- amorphous InGaZnO4 (cooled at 270 K/ps), In atom (bonded to 5 O at 2.08 to 2.18 Å), defect-free, quenched sample 5: r2SCAN (remark: such values missed their lab check, which had only other elements; a learned potential made the glass) quadrupole coupling C_Q of ¹¹⁵In 222 MHz, field-gradient asymmetry η 0.68
- amorphous In-Ga oxide (In:Ga = 1:1), In atom (bonded to 6 O at 2.06 to 2.39 Å), defect-free, quenched sample 2: LAK on r²SCAN geometries (remark: such values missed their lab check, which had only other elements; a learned potential made the glass) quadrupole coupling C_Q of ¹¹⁵In -232 MHz